DFT results

* TaNi4Cu (space group F-43m), neutral point defect Va_Cu, 24-site supercell: rev-vdW-DF2 density of states N(E) averaged over approximately E_F ± 0.4 eV 0.719 states/eV per atom
* Pt8In2P (space group P4/mmm), neutral point defect In_i, 33-site supercell: optB88-vdW density of states N(E) averaged over approximately E_F ± 0.4 eV 0.345 states/eV per atom
* Nb14WMn (space group P4/mmm), neutral point defect Va_Nb (site 2 of 5), 32-site supercell: HSE06 hybrid DFT density of states N(E) averaged over approximately E_F ± 0.4 eV 0.916 states/eV per atom
* NiCu3 (space group I4/mmm), point defect Li_Ni, 1 out of 8: r2SCAN meta-GGA density of states N(E) averaged over approximately E_F ± 0.4 eV 0.497 states/eV per atom
* La2AuZn4Al3 (space group P-4m2), neutral point defect La_Al (4-fold site), 30-site supercell: HSEsol density of states N(E) averaged over approximately E_F ± 0.4 eV 0.337 states/eV per atom
* La2ScRh4P3 (space group P-4m2), point defect Sb_P (8-fold site), 1 out of 12: HSE06 hybrid DFT density of states N(E) averaged over approximately E_F ± 0.4 eV 0.386 states/eV per atom
* YNiZn11 (space group P-1): optB88-vdW density of states N(E) averaged over approximately E_F ± 0.4 eV 0.366 states/eV per atom
* ordered In1.5Ga0.5NAs (space group Amm2), point defect Si_Ga, 1 out of 4: DFT-LDA density of states N(E) averaged over approximately E_F ± 0.4 eV 0.107 states/eV per atom
* LaMn2Al2C (space group P4/mmm): mBEEF density of states N(E) averaged over approximately E_F ± 0.4 eV 0.563 states/eV per atom, degree of spin polarisation around E_F 19.51 %, maximum local spin moment 2.675 Bohr magnetons
* Ta2W5 (space group R-3m), point defect Hf_W (next to 4 Ta and 4 W), 1 out of 20: r2SCAN meta-GGA density of states N(E) averaged over approximately E_F ± 0.4 eV 0.484 states/eV per atom
* Hf3Zr3VBi2 (space group P31m): HSE06 hybrid DFT density of states N(E) averaged over approximately E_F ± 0.4 eV 0.591 states/eV per atom
* Ca3Ir4Sn4 (space group I-43m): HSE06 hybrid DFT density of states N(E) averaged over approximately E_F ± 0.4 eV 0.400 states/eV per atom
* ScZn2 (space group P6/mmm), neutral point defect Va_Zn, 36-site supercell: HSE06 hybrid DFT density of states N(E) averaged over approximately E_F ± 0.4 eV 0.508 states/eV per atom
* ZrTi2V3C6 (space group P-1), neutral C vacancy (next to 2 Ti, 3 V and 1 Zr), 24-atom cell: DFT (PBEsol) density of states N(E) averaged over approximately E_F ± 0.4 eV 0.410 states/eV per atom
* T2-Ta5B2Si, neutral point defect Va_Ta (4-fold site), 32-site supercell: r²SCAN+rVV10+SOC density of states N(E) averaged over approximately E_F ± 0.4 eV 0.287 states/eV per atom
* NbS (space group P3m1), point defect Cu_Nb, 1 out of 18: HSE06 hybrid DFT density of states N(E) averaged over approximately E_F ± 0.4 eV 0.455 states/eV per atom